DFT results

HZO in Pc, Si_Hf, ferroelectric orthorhombic phase with alternating (001) planes of Hf and Zr, q = 0 | DFT (r2SCAN) (remark: such values missed their lab check) | O 1s binding energy shift relative to defect-free bulk in the initial-state approximation (single atom 1.6 Å from the defect centre) 0.71 eV | initial-state EB(defective) − EB(pristine) for O 1s, averaged over 2 atoms 1.7 Å from the defect center 0.83 eV | O 1s binding energy shift relative to defect-free bulk in the initial-state approximation (single atom 2.4 Å from the defect centre) 1.14 eV | O 1s binding energy shift from the defect-free crystal in the initial-state approximation, for one atom 2.7 Å from the defect centre (lower value of 2 site types at this distance) -0.60 eV | initial-state ΔEB(O 1s) w.r.t. perfect crystal (avg. of 2 atoms at r = 2.7 Å from defect center, higher-valued of 2 site types at this r) -0.47 eV | O 1s binding energy shift relative to defect-free bulk in the initial-state approximation (single atom 3.0 Å from the defect centre) -0.71 eV
hydroxylated m-HfO2(-111) with 2.3 terminal and 2.3 bridging OH groups per nm², reaction O-H* + (O)2Hf(NEtMe)2* → (O)3Hf(NEtMe)* + HNEtMe (later ligand exchange; following O-H* + Hf(NEtMe)4 → O-Hf(NEtMe)3* + HNEtMe and then O-H* + O-Hf(NEtMe)3* → (O)2Hf(NEtMe)2* + HNEtMe; the grafted Hf is bonded to three O of the surface), 1.31 nm² slab cell | transition-state theory on r2SCAN+rVV10 (remark: this method missed its lab check on barriers; a lower path may exist; the products lie above the transition state) | log10 of k in 1/s for the activated step at a temperature of 100 °C -2.1 | log10 of k in 1/s for the activated step at a temperature of 200 °C 1.0 | log10 of k in 1/s for the activated step at a temperature of 300 °C 3.0 | log10 of k in 1/s for the activated step at a temperature of 400 °C 4.5
Si-terminated MnP-type RhSi(011) with one Si atom replaced by Sn at a depth of 1.4 Å, b < a < c setting, Sn relaxes off-site | BEEF-vdW on rescaled rev-vdW-DF2 geometries (remark: the same calculation in rev-vdW-DF2 missed its lab check on pure metals) | Sn-for-Si substitution energy vs. α-Sn(s) and Si(s) 1.20 eV | segregation energy E_seg with respect to the same type of site at a depth of 4.2 Å (negative if this site is favoured) -0.43 eV
amorphous Al2O3 with 7.2 OH per nm², reaction O-H* + MoO2Br2 → O-MoO2Br* + HBr at a full inhibitor layer of aniline (bound by aniline + OH* → C6H6N* + H2O; 4.5 per nm²), less one molecule per cell,, 1.11 nm² cell | HSE06-D3(BJ)//r2SCAN+rVV10 (remark: not checked against measurements; one patch of a glass that a learned potential made; the slab has a lower form) | reaction energy from the separated reactants to the separated products 0.57 eV
dissociative attachment process e + CF3Br → Br + CF3⁻ in the gas phase | r2SCAN-D4//ωB97X-D3(BJ) (remark: not checked against measurements) | thermodynamic threshold energy at 0 K 1.40 eV
amorphous SiO2 with 4.1 OH groups per square nanometer, reaction O-H* + SiHMe(OEt)2 → O-SiHMe(OEt)* + EtOH (first ligand exchange), 1.45 nm² slab cell | r2SCAN+rVV10 (remark: one patch of a glass that a learned potential made) | ZPE correction to the activation barrier, relative to the adsorbed state -0.08 eV | zero-point energy correction to the transition-state energy relative to the separated reactants -0.04 eV | ZPE contribution to the adsorption energy of the precursor state before reaction 0.04 eV | ZPE(separated products) − ZPE(separated reactants) 0.02 eV
copper dialuminide in I4/mcm, Ti_Al | PBEsol on r2SCAN geometries (remark: not checked against measurements) | defect formation energy of dissolved Ti, chemical potentials fixed by bulk Ti and bulk Al -0.19 eV
dissociative electron attachment to gas-phase SiClI2 yielding I⁻ and SiClI | CCSD(T)//ωB97X-D3(BJ) (remark: not checked against measurements) | thermodynamic threshold energy at 0 K -1.55 eV
clean (100) surface of silicon with p(2×2) ordering of buckled dimers, O atom (bonded to H and O) of intact adsorbed H2O2, adsorbed at an areal density of 0.85/nm² | HSE06 ΔSCF on r2SCAN+rVV10 geometries (remark: not checked against measurements; at best metastable, as a reacted form is lower; less sure, as electrons probably drifted into a level that the hole pulls down) | ΔBE(O 1s) vs. O bonded to H and O in H2O2(g) -2.99 eV
amorphous indium zinc oxide with an atomic In:Zn ratio of 1:1, O atom (bonded to 2 In and 2 Zn; 3.60 Å from the defect) at interstitial H (charge +1; as a hydroxyl; nearest metals In at 2.5 Å, In at 2.7 Å, In at 2.7 Å, Zn at 2.8 Å and Zn at 2.9 Å) | LAK on r2SCAN geometries (remark: such values missed their lab check; a learned potential made the glass; includes a lasting rearrangement of the glass) | ¹⁷O C_Q 2.81 MHz
nickel monoaluminide in Pm-3m, (5 -1 1) face, unreconstructed, vicinal to Al-ended (100), third lowest-energy edge termination in PBEsol at midway chemical potentials, whose least coordinated atom is Al with 4 neighbours, with 1 more Al atom per period than the crystal and its terraces would have | DFT-PBEsol (remark: not checked against measurements) | γ_surf (chemical potentials midway between the pure elements' limits) 2.6 J m⁻²
gallium nitride, B_Ga–N_i, charge +1, spin 1, about Cs symmetry, nucleus: N with 4 Ga at 1.89 to 1.94 Å, 2.77 Å from the atom with the most spin | DD-PBE0 on HSE06 geometries | ¹⁴N Fermi contact hyperfine constant 4.46 MHz | ¹⁴N anisotropic hyperfine constant b (A∥ = a + 2b) 1.21 MHz | ¹⁴N nuclear quadrupole coupling constant 0.47 MHz | integrated spin magnetization in the atom's Voronoi volume 0.044 electrons